Calculated properties

| Compound | Theory | Remark | ETS − EIS, with the reactants adsorbed separately as the initial state [eV] |
|---|---|---|---|
| the reaction BH3* + F* → BH2* + HF* on Mo(321) | RPBE//rev-vdW-DF2 | - | 1.73 |
| CH2CHCCH2* + O* → CH2CCHCH* + OH* step on the (10-15) surface of Ru | r2SCAN+rVV10//rev-vdW-DF2 | the same calculation in rev-vdW-DF2 missed its lab check | 1.56 |